Calculated properties

formula	symmetry	theory	energy of mixing ΔE_mix (reference states: YVO4 and BiVO4, both in space group I41/amd) [meV/atom]
YBiV2O8	I-4m2, #119	OFR2	5.096